Calculated properties

According to DFT-PBEsol, Zn₃PBi [Pmm2] (+2.4% biaxial strain parallel to (001)) has a longest distance from P to its first shell of neighbours of 2.504 Å and a strain normal to the (001) plane of -3.148 %.